Computed values

tetragonal Hf₃SnO₈ (I4̄2m, no. 121); HSE06 (remark: doubtful: the cell and its end members may not have kept one structure); ΔH_mix relative to HfO₂ (P42/nmc) and SnO₂ (P42/nmc) -11.21 meV per atom